DFT results

We ran DFT (r2SCAN) on NaLiO (sodium lithium oxide) (F-43m) (remark: doubtful: the cell and its end members may not have kept one structure) and found that its alloy formation enthalpy from the Fm-3m parent compounds Na$_{2}$O and Li$_{2}$O is 134.1 meV/atom.